Calculated properties

With DFT (PBE), we obtain for GaBNSb (space group P3m1) (+5.4% shear strain between [11-20] and [1-100]) a density of electronic states g(E) within roughly 0.2 eV on either side of the Fermi level of 0.137 states/eV per atom.
Calculations on NbWSSe₃ (space group #156) (-3% biaxial strain in the (0001) plane) with DFT (PBE) yield a density of electronic states g(E) within roughly 0.2 eV on either side of the Fermi level of 0.548 states/eV per atom.
With DFT (PBE), we obtain for MgRhP₂ (space group #160) a density of electronic states g(E) within roughly 0.2 eV on either side of the Fermi level of 0.536 states/eV per atom and a mean carrier speed at the Fermi energy of 4.845 10⁵ m/s.
Calculations on HfTa₃Si₄ (space group #6) with rev-vdW-DF2 yield a density of electronic states g(E) within roughly 0.2 eV on either side of the Fermi level of 0.506 states/eV per atom.
Calculations on CrTiZrN₃ (space group #156) with RPBE yield a density of electronic states g(E) within roughly 0.2 eV on either side of the Fermi level of 0.399 states/eV per atom, a spin polarization P close to the Fermi level of 4.08 % and a largest on-site spin moment of 2.037 μ_B.
With WC, we obtain for Mg₄As₂Se (space group #123) a density of electronic states g(E) within roughly 0.2 eV on either side of the Fermi level of 0.412 states/eV per atom.
Calculations on Cu₂NF (space group #115) with DFT (PBEsol) yield a density of electronic states g(E) within roughly 0.2 eV on either side of the Fermi level of 0.321 states/eV per atom and a mean carrier speed at the Fermi energy of 3.550 10⁵ m/s.
With r²SCAN+rVV10, we obtain for ReWS₄ (space group #187) (on the lattice of TaWS4) a density of electronic states g(E) within roughly 0.2 eV on either side of the Fermi level of 0.354 states/eV per atom, a spin polarization P close to the Fermi level of 70.20 % and a largest on-site spin moment of 0.785 μ_B.
With DFT (r2SCAN), we obtain for Pt4Mn3Al (space group Im-3m) (remark: not the ground state) a density of electronic states g(E) within roughly 0.2 eV on either side of the Fermi level of 0.482 states/eV per atom, a spin polarization P close to the Fermi level of -16.20 % and a largest on-site spin moment of 4.099 μ_B.
Calculations on TiWN₂ (space group #187) (+2% biaxial strain in the (0001) plane, other dimensions held) with DFT (PBE) (remark: doubtful: the average over energy may be far from the value at the Fermi level itself, and can even change the other way) yield a density of electronic states g(E) within roughly 0.2 eV on either side of the Fermi level of 0.441 states/eV per atom.
With DFT (r2SCAN), we obtain for fcc Al (at 6 GPa) a density of electronic states g(E) within roughly 0.2 eV on either side of the Fermi level of 0.334 states/eV per atom, a mean carrier speed at the Fermi energy of 15.39 10⁵ m/s and a melting point of 1480 K. When Al (cubic, Fm-3m) at ambient pressure is measured, the melting point is 660 °C.
With DFT (PBE), we obtain for Si2CGe (space group Pmn21) (-1.5% biaxial strain in the (001) plane) a density of electronic states g(E) within roughly 0.2 eV on either side of the Fermi level of 0.126 states/eV per atom and an avg. in-plane stress (+ = tension) of -3.156 GPa.
Calculations on HfTiN (space group #65) (+1.2% uniaxial strain along [010]) with r²SCAN+SOC yield a density of electronic states g(E) within roughly 0.2 eV on either side of the Fermi level of 0.420 states/eV per atom.
With DFT (PBEsol), we obtain for Fe₃Co₅ (space group #25) (-1.6% biaxial strain in the (010) plane) (remark: doubtful) a density of electronic states g(E) within roughly 0.2 eV on either side of the Fermi level of 1.682 states/eV per atom, a spin polarization P close to the Fermi level of 28.66 %, a largest on-site spin moment of 1.399 μ_B, an E(ε) − E(0) of 8.758 meV/atom and an avg. in-plane stress (+ = tension) of -9.078 GPa.
With DFT (PBEsol), we obtain for ordered Hf₀.₅Ti₀.₅Ge (space group #65) (+0.75% biaxial strain in the (100) plane) a density of electronic states g(E) within roughly 0.2 eV on either side of the Fermi level of 0.480 states/eV per atom, an E(ε) − E(0) of 1.046 meV/atom and an avg. in-plane stress (+ = tension) of 1.302 GPa.
Calculations on TaMoCSi (space group #160) with DFT (r2SCAN) yield a density of electronic states g(E) within roughly 0.2 eV on either side of the Fermi level of 0.771 states/eV per atom and a mean carrier speed at the Fermi energy of 3.936 10⁵ m/s.
Calculations on HfTa₂VSi₄ (space group #25) with DFT (PBE) yield a density of electronic states g(E) within roughly 0.2 eV on either side of the Fermi level of 0.480 states/eV per atom.
With DFT (PBE), we obtain for AgTiAl₂ (space group #187) a density of electronic states g(E) within roughly 0.2 eV on either side of the Fermi level of 0.508 states/eV per atom, a mean carrier speed at the Fermi energy of 3.701 10⁵ m/s, a ħω_p (directional average) of 3.713 eV, a free-carrier plasma energy in the ab plane of 4.295 eV, a c-axis Drude plasma frequency of 2.117 eV and a ρ0λ averaged over transport directions of 16.78 10⁻¹⁶ Ω m².
With DFT (r2SCAN), we obtain for PtSiCSn (space group #156) a density of electronic states g(E) within roughly 0.2 eV on either side of the Fermi level of 0.266 states/eV per atom.
With vdW-DF-cx, we obtain for an isolated sheet of GeZrBi₂Br₂ (on the lattice of HfZrBi2Br2) (remark: doubtful) a density of electronic states g(E) within roughly 0.2 eV on either side of the Fermi level of 0.547 states/eV per atom.
With DFT-LDA, we obtain for CaSn₂ZnSe₄ (space group #99) (at 4 GPa) a density of electronic states g(E) within roughly 0.2 eV on either side of the Fermi level of 0.221 states/eV per atom.
With PBE+D3(BJ), we obtain for In3GaTe4 (space group P3m1) (on the lattice of In3GaSe4) a density of electronic states g(E) within roughly 0.2 eV on either side of the Fermi level of 0.047 states/eV per atom.
Calculations on Pt₃Fe (space group #65) (+4.5% biaxial strain in the (001) plane) with DFT (PBE) yield a density of electronic states g(E) within roughly 0.2 eV on either side of the Fermi level of 1.028 states/eV per atom, a spin polarization P close to the Fermi level of -35.88 % and a largest on-site spin moment of 3.230 μ_B. In experiments on unstrained Pt3Fe (phase not stated), the ordered moment is 3.3 μB (for Fe).
With vdW-DF-cx, we obtain for TiTaCoAl₃ (space group #38) (+1.5% biaxial strain in the (010) plane) a density of electronic states g(E) within roughly 0.2 eV on either side of the Fermi level of 0.477 states/eV per atom, an E(ε) − E(0) of 4.043 meV/atom and an avg. in-plane stress (+ = tension) of 2.787 GPa.